Calculated properties

When K4TeS2 (space group R-3m, rhombohedral) is calculated with r²SCAN+rVV10, the magnetic moment is 0.00 μB/atom.
We ran r2SCAN on AuRa3 (space group R-3c, rhombohedral) and found that its magnetic moment is 0.00 μB/atom.
When SnCo2Th2 (space group Cmmm, orthorhombic) is calculated with r2SCAN, the magnetic moment is 0.00 μB/atom.
We ran r2SCAN on B2 ScCd (space group Pm-3m) and found that its magnetic moment is 0.00 μB/atom.
We ran r²SCAN+rVV10 on Ba2ZnAs2 (space group Ibam) and found that its magnetic moment is 0.00 μB/atom.
We ran r2SCAN on CuSr2NS (space group P4/mmm, tetragonal) and found that its magnetic moment is 0.00 μB/atom.
We ran r2SCAN on NaLiSO4 (space group P1) and found that its magnetic moment is 0.00 μB/atom.
We ran r²SCAN+D4 on Al3SiCN3 (space group Pmn21) and found that its magnetic moment is 0.00 μB/atom.
We ran r2SCAN on InPd2Na (space group Fm-3m, cubic) and found that its magnetic moment is 0.00 μB/atom.
When L21 InPd2Sc is calculated with PBEsol, the magnetic moment is 0.00 μB/atom.
When BeLaSiH (space group P4/nmm, tetragonal) is calculated with r2SCAN, the magnetic moment is 0.00 μB/atom.
We ran r2SCAN on ZrBa2TeO6 (space group R3m, rhombohedral) and found that its magnetic moment is 0.00 μB/atom.
We ran r²SCAN+rVV10 on CuCaI3 (space group C2/m, monoclinic) and found that its magnetic moment is 0.00 μB/atom.
We ran r2SCAN on ordered BaZr0.6Ti0.4O3 (space group R-3m, rhombohedral) and found that its magnetic moment is 0.00 μB/atom.
When Y2BaSe4 (space group Pnma, orthorhombic) is calculated with r²SCAN+rVV10, the magnetic moment is 0.00 μB/atom.
When InTlI2 (space group Fm-3m, cubic) is calculated with HSE06+D3, the magnetic moment is 0.00 μB/atom.